Q: What does r²SCAN+rVV10 give for In$_2$O$_3$–Al$_2$O$_3$–MgO–SnO$_2$ glass (38.7 mol% In$_2$O$_3$, 22.6 mol% Al$_2$O$_3$, 19.4 mol% MgO, 19.4 mol% SnO$_2$) (remark: a learned potential made the glass)?
A: The density is 5.553 g/cm³, the Young's modulus is 118 GPa, the mean coordination of the cations is 5.25, the mean bond length is 2.045 Å and the formation energy is -2.28 eV/atom.

Task: estimate the r²SCAN+rVV10 result for amorphous Sn76Ge24 oxide (remark: a learned potential made the glass).
Answer: density 5.975 g/cm³, Young's modulus 103 GPa, mean coordination of the cations 5.56, mean bond length 2.018 Å and formation energy -1.70 eV/atom

Q: What does r²SCAN+rVV10 give for amorphous Al50Ba24Si18La8 oxynitride with 22% N (remark: a learned potential made the glass)?
A: The density is 4.013 g/cm³, the Young's modulus is 88.0 GPa, the mean coordination of the cations is 5.01, the mean bond length is 2.209 Å and the formation energy is -2.80 eV/atom.

Q: What does r2SCAN give for Zr$_{53}$Y$_{25}$Al$_{22}$ glass (at.%) (remark: a learned potential made the glass)?
A: The density is 5.290 g/cm³, the mean coordination is 12.0, the mean bond length is 3.225 Å and the formation energy is -0.0785 eV/atom.

Q: What does r²SCAN+rVV10 give for Se$_{40}$Ge$_{30}$S$_{30}$ glass (remark: a learned potential made the glass)?
A: The density is 3.413 g/cm³, the Young's modulus is 12.7 GPa, the mean coordination is 2.60, the mean bond length is 2.309 Å and the formation energy is -0.214 eV/atom.

Task: estimate the r2SCAN result for B$_{0.41}$Al$_{0.33}$Si$_{0.26}$O$_{1.09}$N$_{0.36}$ glass (remark: a learned potential made the glass).
Answer: static dielectric constant 5.75

Q: What does r²SCAN+rVV10 give for Si$_{74}$N$_{26}$ glass (2.458 g/cm3) (remark: a learned potential made the glass)?
A: The Young's modulus is 142 GPa, the mean coordination is 3.69, the mean bond length is 2.116 Å, the formation energy is -0.270 eV/atom and the pressure is -2.3 GPa.

Q: What does r²SCAN+rVV10 give for SiO$_{0.55}$N$_{0.97}$ glass (remark: a learned potential made the glass)?
A: The density is 2.898 g/cm³, the Young's modulus is 199 GPa, the mean coordination of the cations is 4.04, the mean bond length is 1.711 Å and the formation energy is -1.64 eV/atom.

Q: What does r²SCAN+rVV10 give for In$_2$O$_3$–SnO$_2$–GeO$_2$ glass (26.6 mol% In$_2$O$_3$, 50.6 mol% SnO$_2$, 22.8 mol% GeO$_2$) (remark: a learned potential made the glass)?
A: The density is 6.480 g/cm³, the Young's modulus is 121 GPa, the mean coordination of the cations is 5.65, the mean bond length is 2.070 Å and the formation energy is -1.78 eV/atom.

Q: What does r2SCAN give for In$_2$O$_3$–GeO$_2$–SnO$_2$ glass (49.3 mol% In$_2$O$_3$, 35.8 mol% GeO$_2$, 14.9 mol% SnO$_2$) (remark: a learned potential made the glass)?
A: The static dielectric constant is 14.0.

Q: What does r²SCAN+rVV10 give for amorphous Pb50Si26La14W10 oxide (remark: a learned potential made the glass)?
A: The density is 6.714 g/cm³, the Young's modulus is 39.8 GPa, the mean coordination of the cations is 5.03, the mean bond length is 2.239 Å and the formation energy is -2.35 eV/atom.

Task: estimate the r²SCAN with HSE06's shift result for BaO–TiO$_2$–HfO$_2$–SiO$_2$ glass (37 mol% BaO, 31 mol% TiO$_2$, 19 mol% HfO$_2$, 13 mol% SiO$_2$) (remark: a learned potential made the glass).
Answer: calculated Tauc gap 4.69 eV and refractive index at 633 nm 1.907